Crystal & Symmetry & System & Method & Remark & Result \\
\hline
OH incorporated substitutionally on the tellurium sublattice of a free-standing GaTe monolayer & - & - & r²SCAN+rVV10 & a lower bound, as the guest's own compounds aren't counted; not checked against measurements & formation energy when neutral (Ga-rich, with O from O2 gas and H from H2 gas) -1.66 eV; formation energy when neutral (Te-rich, with O from O2 gas and H from H2 gas) -0.95 eV \\
gas-phase ion-pair formation e⁻ + YCl2(OtBu) → YCl(OtBu)⁺ + Cl⁻ + e⁻ & - & - & CCSD(T)//ωB97X-D3(BJ) & not checked against measurements & thermochemical threshold energy at 0 K 7.68 eV \\
a-Ga-Zn-O (cation ratio Ga:Zn = 1:5) & - & O atom (bonded to 4 Zn at 1.93 to 1.98 Å), non-defective cell, melt-quench realization 4 & r²SCAN with semicore states & such values missed their lab check; a learned potential made the glass & quadrupole coupling C_Q of ¹⁷O 1.58 MHz \\
CH3 adsorbed on Al/Sc-terminated Al3Sc(111) precovered with 2.5 (MeCp) per nm² & - & surface cell area 2.03 nm² & rev-vdW-DF2 & this method missed its lab check on clean surfaces; the surface itself rearranges; may include a further rebuilding of the surface; the clean surface's cell may differ in width & change in adsorption energy from the clean surface (positive if weaker) 0.27 eV \\
reaction HCOOH* → HCO* + OH* on Ru(10-15) precovered with 1.8 acac per nm² & - & 1.69 nm² cell, acac: acetylacetonate & rev-vdW-DF2 & this method missed its lab check on clean surfaces' barriers; any barrier to entering the layer is left out & energy of the transition state relative to the gas-phase reactant -1.12 eV \\
free-standing (001) slab of tetragonal (P42/nmc) ZrO2 with 2 cation layers & - & Miller indices referred to a 3.6 × 3.6 × 5.2 Å cell, 2 H2O adsorbed per 26 Å² surface cell on each side & HSE06 on r²SCAN+rVV10 geometries & not checked against measurements; it may have no barrier to the lower form; sensitive to the arrangement of H; only metastable; the k-mesh can miss a band edge & ionisation energy (face with the higher vacuum level) 6.59 eV; ionisation energy (face with the lower vacuum level) 5.94 eV; electron affinity (face with the higher vacuum level) 1.37 eV; electron affinity (face with the lower vacuum level) 0.72 eV \\
Ti & P63/mmc & interstitial Cl (Cl(i)) diffusion, direction of minimum diffusion coefficient: [001] & PBEsol + harmonic transition-state theory on rescaled r²SCAN geometries and vibrations & not checked against measurements & log10 of the diffusivity in m²/s (100 °C) -25.3; log10 of the diffusivity in m²/s (400 °C) -16.6; log10 of the diffusivity in m²/s (800 °C) -12.5; activation energy of diffusion (Arrhenius slope at 400 °C) 1.45 eV; log10 of the diffusion prefactor D0 in m²/s (400 °C) -5.7 \\
Sn on Ga's site with added H near the interface of amorphous Al2O3 on amorphous InGa3Zn2O8 & - & 0.7 Å into the amorphous InGa3Zn2O8 from interface 1 & HISS & one site in one model; its depth differs with its charge; not checked against measurements & binding energy (positive if bound) relative to a free H atom (charge +1 before and after) 2.21 eV \\
amorphous Ga-Zn oxide (Ga:Zn = 2:1) & - & O atom (bonded to 2 Ga and 1 Zn; 3.19 Å from the defect) at an O vacancy (charge +2; the missing O was bonded to 3 Ga; nearest metals Ga at 1.9 Å, Ga at 1.9 Å, Ga at 2.1 Å, Ga at 3.2 Å and Zn at 3.5 Å) & LAK on r²SCAN geometries & such values missed their lab check; a learned potential made the glass; includes a lasting rearrangement of the glass & quadrupole coupling C_Q of ¹⁷O 4.09 MHz \\
Ce-doped InGaZnO4 (R3m, 6.25% of Ga sites, 7.7×10²⁰ cm⁻³) & - & Ga/Zn layer-ordered crystal, periodic neutral dopants, pristine r2SCAN cell, no SOC & LAK on r²SCAN geometries & not checked against measurements; its carriers are neither clearly free nor bound & magnetic moment per dopant 0.83 μB; magnetic moment on Ce 0.68 μB; magnetic moment on Ce's neighbors -0.04 μB \\
O vacancy decorated with 2 H atoms near the amorphous La2O3/amorphous SiO2 interface & - & a-SiO2 side of interface 1, d = 1.6 Å & TASK & one site in one model; shallow levels aren't counted; the passivant doesn't stay bonded at the defect; the defect moves or rebonds away from this site; its depth differs with its charge & stable charge with the Fermi level at the VBM of amorphous La2O3 4 e; stable charge with the Fermi level at the CBM of amorphous La2O3 0.00 e \\
bare AlN(10-10) & - & C atom (bonded to H and 2 C; one of 3 alike) of adsorbed RuCp2 (with a ligand detached from its metal), coverage 1.08 per nm² & HSE06 ΔSCF on r²SCAN+rVV10 geometries & not checked against measurements; partly dissociated, with a bond stretched by over 18% & core-level C 1s binding-energy shift (relative to C bonded to H, 2 C and Ru in gaseous RuCp2) -0.48 eV \\
diffusion of the pair of substitutional Al and a vacancy on Si sites in bulk C11b MoSi2 & - & - & r²SCAN & not checked against measurements & migration barrier 0.60 eV \\
elementary step Ni(cyclo[CCHCHCHCH])(NO)* → Ni(NO)* + cyclo[CCHCHCHCH]* over NiAl(100) with Al termination & - & - & harmonic transition-state theory on optB88-vdW//rev-vdW-DF2 & the same calculation in rev-vdW-DF2 missed its lab check on barriers; a lower path, on which other bonds change too, may exist & log10 of the backward rate constant in s⁻¹ (300 °C, per site at unit coverages) 7.6 \\
iron atom replacing platinum in a free-standing 1T-PtS2 monolayer & - & - & rev-vdW-DF2 & not checked against measurements & formation energy when neutral (from bcc Fe and fcc Pt) 0.55 eV \\
pristine Mo(110) & - & C atom (in C8H20N2Si; bonded to 2 H, N and C; C-N 1.49 Å, C-C 1.52 Å) of reacted SiH2(NEt2)2 (split into C8H21N2Si (on Mo) and H (on Mo)), adsorbate coverage of 0.65 per nm² & RPBE ΔSCF on r²SCAN+rVV10 geometries & not checked against measurements; other products may be lower & core-level C 1s binding-energy shift (relative to C bonded to 2 H, N and C in gaseous SiH2(NEt2)2, after adding the adsorbate-free surface's work function) -0.76 eV \\
β-Si3N4(0001) surface with 6.0 NH2/nm² and 6.0 NH/nm² & - & reaction N-H* + GeMe4 → N-GeMe3* + CH4 (first ligand exchange), 1.50 nm² supercell & transition-state theory on rev-vdW-DF2//r²SCAN+rVV10 & r2SCAN+rVV10 missed its lab check on barriers & log10 of the rate constant of crossing the barrier in s⁻¹ (from the adsorbed state, 100 °C) -19.4; log10 of the rate constant of crossing the barrier in s⁻¹ (from the adsorbed state, 200 °C) -12.8; log10 of the rate constant of crossing the barrier in s⁻¹ (from the adsorbed state, 300 °C) -8.4; log10 of the rate constant of crossing the barrier in s⁻¹ (from the adsorbed state, 400 °C) -5.4 \\
carbon substituting for oxygen near the interface of amorphous SiO2 on amorphous InGaZnO4, model 2 & - & a-InGaZnO4 side of interface 1, d = 6.6 Å & HSE & one site in one model; shallow levels aren't counted; includes a wider rearrangement of the stack & stable charge across the gap of amorphous InGaZnO4 6 e \\
C_i near the SiO2/Si3N4 interface & - & 1.3 Å into the amorphous SiO2 from interface 2, bonded to 1 N + 1 O + 1 Si at charge +2, bonded to 1 O + 2 Si at charge -2 & HSE & one site in one model; a metastable level; its depth differs with its charge; this method missed its lab check & transition level above valence band of amorphous Si3N4 (+2/+1) 0.51 eV; transition level below conduction band of amorphous Si3N4 (+2/+1) 3.94 eV; transition level above valence band of amorphous SiO2 (+2/+1) 2.84 eV; transition level below conduction band of amorphous SiO2 (+2/+1) 4.63 eV \\
ZrSiO4 glass & - & one H2O molecule, at one cell's bottleneck, in a ring of 1 Zr, 6 Si and 7 O atoms, centred 1.88 Å from the nearest atom of the undisturbed glass, closest contact H to O 1.92 Å & transition-state theory on r²SCAN+rVV10 & not checked against measurements; a learned potential made the glass; may hold only below about 10^-7 Pa; for the intact gas, which may also react with the glass; a lower path may be missing; uncertain by an order of magnitude or more; a real film may be far more permeable & log10 of the permeability in mol/(m s Pa) (that cell's, dilute gas, 25 °C) -25.7 \\
Cu6Sn5 & C2/c & η′-phase structure, axes b < c < a, β = 98°, in shear on (110) along [1-10], other stresses relaxed & GGA-PBEsol & the same calculation in r2SCAN missed its lab check; earlier instabilities weren't tested & ideal shear strength (first peak of the true stress) 5.61 GPa \\
amorphous HfO2 surface with 6.7 OH groups per nm² & - & band of the rock of CH3 bonded to Si (the highest in wavenumber of 3 such; 3 modes per cell) at the reacting site after the step O-H* + SiMe3(NMe2) → O-SiMe3* + HNMe2, cell area 1.2 nm² & r²SCAN+rVV10 & one small patch, and a learned potential made the glass; the product may have lower forms & share of the named motion in the band 76 % \\
a-In-Ga-O (cation ratio In:Ga = 1:2) & - & O atom (of a hydroxyl; neighbours In at 2.16 Å (which has 6 O), In at 2.20 Å (5 O), Ga at 2.26 Å (6 O); H at 0.989 Å; 0.99 Å from the defect) at interstitial H (charge +1; as a hydroxyl; nearest metals Ga at 2.3 Å, In at 2.5 Å, In at 2.5 Å, Ga at 2.7 Å and Ga at 2.9 Å) & r²SCAN with half a core hole & such values missed their lab check; a learned potential made the glass & shift of the onset of the O K-edge absorption (relative to the same atom without the defect) 1.57 eV; shift of the centroid of the O K-edge absorption (relative to the same atom without the defect) 1.02 eV \\
HfZrO4 & Pc & (C(O)–La(Zr)) defect complex, polar orthorhombic phase, Hf and Zr in alternate (001) planes, charge -1, at a 4-fold site of O, C1 symmetry, atom: the defect's C, with 1 O, 2 Hf, 1 Zr and 1 La as neighbours & r²SCAN & - & on-site force constant (stiffest axis, with all other atoms held) 30.3 eV/Å²; on-site force constant (middle axis, with all other atoms held) 15.6 eV/Å²; on-site force constant (softest axis, with all other atoms held) 11.6 eV/Å² \\